Calculated properties

Compound	Theory	Shortest bond from adsorbate Cu to surface Al [Å]	Shortest bond from adsorbate Cu to surface Cu [Å]	Shortest bond from adsorbate N to surface Al [Å]	Shortest bond from adsorbate N to surface Cu [Å]	C-C bond length within the adsorbate [Å]	Cu-N bond length within the adsorbate [Å]
Cu(CH3NC(CH2)NCH3) adsorbed on Al/Cu-terminated θ-CuAl2(101)	rev-vdW-DF2	2.44	2.65	1.93	2.13	1.35	2.10